1T-TiTe2, -2.4% biaxial (0001) strain at constant perpendicular cell length by r2SCAN+rVV10 → electronic density of states near the Fermi level (within about 0.2 eV) 0.429 states/eV per atom, average v_F 4.458 10⁵ m/s, ΔE vs. the undeformed cell 11.03 meV atom⁻¹, direction-averaged in-plane stress σ_ip (positive for tension) -2.795 GPa
tetragonal B2NAs in P-4m2, biaxially strained by +0.5% in the (110) plane by HSE06 → theoretical electronic band gap 0.91 eV